amorphous In-Ga-Zn oxide (In:Ga:Zn = 2:2:1), In atom (bonded to 6 O at 2.07 to 2.44 Å), defect-free, quenched sample 4
functional: HSE06 on r2SCAN geometries
remark: such values missed their lab check, which had only other elements; a learned potential made the glass
nuclear quadrupole interaction constant C_Q(¹¹⁵In): 394 MHz